Computed values

## ZnAlSiSb₃ (space group Cm, no. 8)
r2SCAN+rVV10 results
shear modulus G: 33 GPa
E: 83 GPa

## InSn₂Te₃ (space group P3̄m1, no. 164)
r2SCAN+rVV10 results
shear modulus G: 21 GPa
E: 55 GPa

## Na₂MgTe₂ (space group Ibam, no. 72)
r2SCAN results
shear modulus G: 9 GPa
E: 25 GPa

## Ca₂Nb₃O₈ (space group C2/m, no. 12)
r2SCAN results
shear modulus G: 44 GPa
E: 120 GPa